Simulation summary

Calculations on Auᵢ in alpha-Al₂O₃ (R3̄c) (at the energy minimum of the migration path) with PBEsol (remark: not checked against measurements) yield a lowest principal value of the elastic dipole (positive if it expands the crystal) (charge +1, Fermi level at the valence band top) of 27.1 eV, a middle principal value of the elastic dipole (positive if it expands the crystal) (charge +1, Fermi level at the valence band top) of 31.1 eV and a highest principal value of the elastic dipole (positive if it expands the crystal) (charge +1, Fermi level at the valence band top) of 48.0 eV.

Calculations on the As_Si-S_O associate in quartz (O₂Si) (P3₂21) (lowest formation energy configuration for each q) with r2SCAN (remark: not checked against measurements) yield a lowest principal value of the elastic dipole (positive if it expands the crystal) (charge -1, Fermi level at the valence band top) of 4.7 eV, a middle principal value of the elastic dipole (positive if it expands the crystal) (charge -1, Fermi level at the valence band top) of 6.2 eV and a highest principal value of the elastic dipole (positive if it expands the crystal) (charge -1, Fermi level at the valence band top) of 13.2 eV.

With HSE06, we obtain for the Mg_Hf-Nb_Hf associate in baddeleyite-type HfO₂ (lowest formation energy configuration for each q) (remark: the pair may not be bound; the supercell may bias an open shell's anisotropy; not checked against measurements) a lowest principal value of the elastic dipole (positive if it expands the crystal) (charge -3, Fermi level at the valence band top) of -0.4 eV, a middle principal value of the elastic dipole (positive if it expands the crystal) (charge -3, Fermi level at the valence band top) of 0.9 eV and a highest principal value of the elastic dipole (positive if it expands the crystal) (charge -3, Fermi level at the valence band top) of 13.3 eV.

With HSEsol, we obtain for F on O's site next to Sc on Zr's site in monoclinic ZrO2 (P21/c) (in its lowest form at each charge) (remark: not checked against measurements) a lowest principal value of the elastic dipole (positive if it expands the crystal) (charge 0) of -3.2 eV, a middle principal value of the elastic dipole (positive if it expands the crystal) (charge 0) of 0.0 eV and a highest principal value of the elastic dipole (positive if it expands the crystal) (charge 0) of 1.3 eV.

With HSE06, we obtain for the Al_Ge-N_O associate in α-quartz GeO₂ (P3₁21) (lowest formation energy configuration for each q) (remark: the pair may not be bound; the supercell may bias an open shell's anisotropy; not checked against measurements) a lowest principal value of the elastic dipole (positive if it expands the crystal) (charge -1, Fermi level at the valence band top) of 0.0 eV, a middle principal value of the elastic dipole (positive if it expands the crystal) (charge -1, Fermi level at the valence band top) of 0.7 eV and a highest principal value of the elastic dipole (positive if it expands the crystal) (charge -1, Fermi level at the valence band top) of 3.1 eV.

Calculations on the Mg_Ga-Zn_Ga associate in monoclinic Ga₂O₃ (lowest formation energy configuration for each q) with DD-r2SCAN (remark: the supercell may bias an open shell's anisotropy; not checked against measurements) yield a lowest principal value of the elastic dipole (positive if it expands the crystal) (charge -1, Fermi level at the valence band top) of 6.0 eV, a middle principal value of the elastic dipole (positive if it expands the crystal) (charge -1, Fermi level at the valence band top) of 8.5 eV and a highest principal value of the elastic dipole (positive if it expands the crystal) (charge -1, Fermi level at the valence band top) of 9.5 eV.

With HSE06, we obtain for the Ge_Ga-Mn_Ga associate in GaN (lowest formation energy configuration for each q) (remark: the pair may not be bound; not checked against measurements) a lowest principal value of the elastic dipole (positive if it expands the crystal) (charge +2, Fermi level at the valence band top) of -6.2 eV, a middle principal value of the elastic dipole (positive if it expands the crystal) (charge +2, Fermi level at the valence band top) of -0.5 eV and a highest principal value of the elastic dipole (positive if it expands the crystal) (charge +2, Fermi level at the valence band top) of 5.8 eV.

Calculations on the C_N-Mg_Al associate in AlN (lowest formation energy configuration for each q) with HSE06 (remark: the pair may not be bound; not checked against measurements) yield a lowest principal value of the elastic dipole (positive if it expands the crystal) (charge -2, Fermi level at the valence band top) of -3.8 eV, a middle principal value of the elastic dipole (positive if it expands the crystal) (charge -2, Fermi level at the valence band top) of 22.9 eV and a highest principal value of the elastic dipole (positive if it expands the crystal) (charge -2, Fermi level at the valence band top) of 22.9 eV.